According to PET-OMAD-S (machine-learned potential), hexagonal BiVC₂ (P6₃mc, #186) (remark: doubtful: it includes the strain energy of another functional's geometry) has a formation energy of 0.93 eV per atom.

At the LDA level, Hg6SeTe5 (P3m1) (remark: doubtful: it includes the strain energy of another functional's geometry) shows a formation energy of -0.11 eV per atom.

According to PBE, rhombohedral ordered Ge₀.₆Si₀.₄ (R3m, #160) (remark: doubtful: it includes the strain energy of another functional's geometry) has a formation energy of 0.04 eV per atom.

At the SevenNet-0+D3(BJ) (machine-learned potential) level, triclinic Bi₃PO₇ (P-1, #2) shows a formation energy of -1.53 eV per atom.

At the PBE level, orthorhombic NbW₃O₈ (C222, #21) (remark: doubtful: it includes the strain energy of another functional's geometry) shows a formation energy of -1.95 eV per atom.

According to WC, tetragonal La₂TiBiO₆ (P4/mmm, #123) (remark: doubtful: it includes the strain energy of another functional's geometry) has a formation energy of -2.37 eV per atom.

At the MACE-MPA-0 (machine-learned potential) level, monoclinic ordered In₀.₄Sc₀.₆N (C2/m, #12) shows a formation energy of -1.05 eV per atom.

At the PBE level, trigonal Ta₂VSi₃C₆ (P3m1, #156) shows a formation energy of 0.01 eV per atom.

At the PET-OMat-S (machine-learned potential) level, trigonal PdCo₂Si₆ (P-3m1, #164) shows a formation energy of -0.38 eV per atom.

At the MACE-MPA-0 (machine-learned potential) level, orthorhombic ordered Mg₀.₂Zn₀.₈O (Imm2, #44) shows a formation energy of -1.81 eV per atom.

According to PBE, tetragonal Ge₅HfN₈ (I-4, #82) (remark: doubtful: it includes the strain energy of another functional's geometry) has a formation energy of -0.19 eV per atom.

According to PBEsol, monoclinic WGeSiO₆ (P2, #3) (remark: doubtful: it includes the strain energy of another functional's geometry) has a formation energy of -1.79 eV per atom.

At the PW91 level, trigonal TaVMo (P3m1, #156) shows a formation energy of -0.06 eV per atom.

At the MACE-MPA-0 (machine-learned potential) level, TiNb2N3 (I4/mmm) shows a formation energy of -1.24 eV per atom.

At the PET-OMat-S (machine-learned potential) level, Pb3C2Ge (Pm) shows a formation energy of 1.15 eV per atom.

At the PBEsol level, cubic FeGa₄ (Im-3m, #229) (remark: doubtful) shows a formation energy of -0.16 eV per atom.

At the SCAN level, trigonal HfZrTiN₃ (P3m1, #156) (remark: doubtful: it includes the strain energy of another functional's geometry) shows a formation energy of -1.96 eV per atom.

According to r2SCAN+rVV10, rhombohedral BaAl₂HfO₆ (R32, #155) has a formation energy of -3.21 eV per atom.

At the r²SCAN level, monoclinic Pt₅Ni₃Ge₂Si₆ (Pm, #6) (remark: doubtful: it includes the strain energy of another functional's geometry) shows a formation energy of -0.53 eV per atom.

According to MACE-MPA-0 (machine-learned potential), triclinic ordered LiGaSi₀.₅Ge₁.₅O₆ (P1, #1) has a formation energy of -2.11 eV per atom.

According to PET-OMat-S (machine-learned potential), CoNi3Ge2Si2 (Pm) has a formation energy of -0.38 eV per atom.

At the PBE level, monoclinic Cu₃GeO₄ (Cm, #8) (remark: doubtful: it includes the strain energy of another functional's geometry) shows a formation energy of -0.58 eV per atom.

At the PBE level, monoclinic ordered Ga₀.₇₅Al₀.₂₅Sb₀.₂₅As₀.₇₅ (Cm, #8) shows a formation energy of -0.31 eV per atom.

At the PBEsol level, trigonal Al₂GaNAs₂ (P3m1, #156) shows a formation energy of -0.26 eV per atom.

According to PBE+D3(BJ)+SOC, tetragonal Si₃CGe₂ (I-4m2, #119) (remark: doubtful: it includes the strain energy of another functional's geometry) has a formation energy of 0.29 eV per atom.

At the rev-vdW-DF2 level, rhombohedral GeSb₂Se₄ (R3m, #160) shows a formation energy of -0.25 eV per atom.

According to PBE+D3(BJ), trigonal Cd₂AsBr (P3m1, #156) has a formation energy of -0.32 eV per atom.

According to SevenNet-l3i5 (machine-learned potential), Cu2ClBr (P3m1) has a formation energy of -0.37 eV per atom.

At the MACE-MPA-0 (machine-learned potential) level, LiAgClBr (P4/mmm) shows a formation energy of -1.10 eV per atom.

At the SevenNet-l3i5 (machine-learned potential) level, tetragonal ordered Sc₀.₅Ga₀.₅N (P4/mmm, #123) shows a formation energy of -0.96 eV per atom.

According to PBE, rhombohedral PtNi₃Ge₄ (R3, #146) (remark: doubtful: it includes the strain energy of another functional's geometry) has a formation energy of -0.13 eV per atom.

At the PBE level, trigonal Sn₂CGe (P3m1, #156) shows a formation energy of 0.69 eV per atom.